Simulation summary

Within vdW-DF-cx, a neutral Hf interstitial (Hf_i) in HfZr2Pd (#123) (supercell of 32 atoms) is found to have a N(E) within ~0.4 eV of E_F of 0.986 states/eV per atom.
Within hybrid DFT (HSE06), Sn replacing Al (Sn_Al) in V2Ir3Al (#123) (1-in-4 replacement) is found to have a N(E) within ~0.4 eV of E_F of 0.569 states/eV per atom.
Within DFT (r2SCAN), Au replacing Hg (Au_Hg) in CdHgOSe (#29) (1-in-8 replacement) is found to have a N(E) within ~0.4 eV of E_F of 0.138 states/eV per atom.
Within DFT-PBEsol, Mg replacing Zn (Mg_Zn) in Ag4Zn (#12) (1-in-7 replacement) is found to have a N(E) within ~0.4 eV of E_F of 0.265 states/eV per atom.
Within DFT-PBEsol, Mo replacing Os (Mo_Os) in Os2B3 (#194) (1-in-16 replacement) is found to have a N(E) within ~0.4 eV of E_F of 0.180 states/eV per atom.
Within HSE12s, a neutral Cu vacancy (V_Cu) in CuZn2Al (#139) (supercell of 36 atoms) is found to have a N(E) within ~0.4 eV of E_F of 0.272 states/eV per atom.
Within hybrid DFT (HSE06), a neutral Si interstitial (Si_i) in La2AgSi (#11) (supercell of 32 atoms) is found to have a N(E) within ~0.4 eV of E_F of 0.677 states/eV per atom.
Ti4ZnGe7 (I-4m2) was studied in HISS, where its N(E) within ~0.4 eV of E_F equals 0.293 states/eV per atom.